Calculated properties

amorphous InGaZnO4 cooled from the melt at 270 K/ps, nearest metal to an H on metal at interstitial H (charge -1) by r²SCAN (remark: such values missed their lab check; a learned potential made the glass; some sites aren't minima in HSE06; some sites include a lasting rearrangement of the glass; most sites probably have a lower form) → ⁶⁷Zn nuclear quadrupole coupling constant C_Q (mean absolute value, 14 sites with Zn in that position) 22.8 MHz, ⁶⁷Zn NMR quadrupolar coupling magnitude abs(C_Q), lowest of 14 Zn sites 10.6 MHz, upper end of the range of ⁶⁷Zn C_Q magnitudes across 14 sites occupied by zinc 48.6 MHz, standard deviation (1σ) of the magnitude of the ⁶⁷Zn quadrupolar coupling constant C_Q over 14 Zn sites 9.9 MHz, size of the quadrupole coupling C_Q of ⁶⁷Zn (mean over the 9 sites where it's bonded to 3 O and 1 H) 19.9 MHz, size of the quadrupole coupling C_Q of ⁶⁷Zn (mean over the 4 sites where it's bonded to 4 O and 1 H) 22.9 MHz